compound; space group; case; method; remark; result
bare CoSi2(111), ending in a Si-Co-Si trilayer; -; ordered monolayer of the carboxylic acid C11H5F17O2 (R-COOH → RCOO* + ½ H2, R = 1H,1H,2H,2H-perfluorodecyl), 2.73 molecules per nm², 1 per cell; BEEF-vdW on rev-vdW-DF2 geometries; "this kind of calculation missed its lab check; such changes were mostly too negative"; work-function modification Δϕ due to the coating -1.23 eV
monoclinic HfO2; P21/c; C on O's site next to La on Hf's site, charge 0, spin 1/2, on the O site with 4 Hf at a mean 2.20 Å, about C1 symmetry, nucleus: O with 3 Hf at 2.02 to 2.14 Å, 4.49 Å from the atom with the most spin; r2SCAN on HSE06 geometries; in a test radical the isotropic part was over 25% off the all-electron value; "a_iso(¹⁷O) -12.5 MHz; anisotropic part b of the ¹⁷O hyperfine interaction (A∥ = a_iso + 2b) -2.73 MHz"